DFT (r2SCAN) predicts that C substituting for Ga in Ga2S2Te (I41md) (1 in 16) has a total magnetic moment per cell of 1 μB and a largest on-site spin moment of 0.281 μB.
PBEsol+U predicts that In_V in Y2VO5 (C2/c, no. 15) (substitution level 1/4) has a total magnetic moment per cell of 2 μB and a largest on-site spin moment of 0.955 μB.
DFT (PBEsol) predicts that Ge_Bi in Cs2Sr2AsBi (P4mm, no. 99) (substitution level 1/4) has a total magnetic moment per cell of 1 μB and a largest on-site spin moment of 0.440 μB.
rVV10 gives Co_Ge in orthorhombic CuGeO3 (Pmma, no. 51) (substitution level 1/6) (remark: not the ground state; doubtful: two programs disagree under rVV10) a total magnetic moment per cell of 3 μB and a largest on-site spin moment of 2.572 μB.
DFT (r2SCAN) gives neutral V_S (site 1 of 2) in SnSSe (R3m, no. 160) (24-atom host supercell) a total magnetic moment per cell of 0.000 μB and a largest on-site spin moment of 0.000 μB.
r2SCAN+rVV10 predicts that B_C in K2NaAg3C6N6 (P-31m, no. 162) (substitution level 1/12) (remark: doubtful: it relaxed to a cell whose proportions differ from the given one's by over 8%) has a total magnetic moment per cell of 0.999 μB and a largest on-site spin moment of 0.092 μB.
B1WC gives Re substituting for Ge (site 1 of 2) in Ge (P43212) (1 in 48) a total magnetic moment per cell of 1 μB and a largest on-site spin moment of 0.824 μB.
r2SCAN+rVV10 gives C_N (next to 1 Ge and 3 Si) in ZrGe2Si3N8 (Imm2, no. 44) (substitution level 1/16) a total magnetic moment per cell of 1 μB and a largest on-site spin moment of 0.293 μB.
DFT (PBEsol) gives neutral Sb_i in LaPtSbO6 (P312, no. 149) (54-atom host supercell) a total magnetic moment per cell of 1 μB and a largest on-site spin moment of 0.222 μB.
vdW-DF2 predicts that neutral V_N (site 5 of 7) in In4Ga3N7 (R3m, no. 160) (42-atom host supercell) (remark: doubtful: the moment doesn't fit the electron count, so bands are partly filled on this k-mesh) has a total magnetic moment per cell of 0.727 μB and a largest on-site spin moment of 0.058 μB.
hybrid DFT (HSE06) predicts that Nb_Si in alpha-cristobalite SiO2 (25% Nb substitution) has a total magnetic moment per cell of 1 μB.
mBEEF predicts that Sn_Ga in chalcopyrite CuGaS2 (substitution level 1/8) (remark: doubtful) has a total magnetic moment per cell of 0.111 μB and a largest on-site spin moment of 0.024 μB.